Simulation summary

- diamond cubic Si (space group Fd-3m), N on Si's site next to interstitial O, charge 0, spin 1/2, about C1 symmetry, nucleus: Si with 4 Si at 2.35 to 2.36 Å, 3.73 Å from the atom with the most spin: PBEsol on HSE06 geometries (remark: the isotropic part lacks core polarization) ²⁹Si Fermi contact term -28.2 MHz, anisotropic part b of the silicon-29 hyperfine interaction (where A∥ = a + 2b) -3.67 MHz